Computed values

We ran PBEsol on HSE06 geometries on the Li-Zn pair (Li_{Al}–Zn_{Al}) in AlN (charge -1, spin 1, about Cs symmetry, nucleus: Zn with 4 N at 1.98 to 2.04 Å, part of the defect, 3.16 Å from the atom with the most spin) (remark: the isotropic part lacks core polarization) and found that its a_iso(⁶⁷Zn) is -9.07 MHz and its axial component (A∥ − A_iso)/2 of the ⁶⁷Zn hyperfine tensor is -2.78 MHz.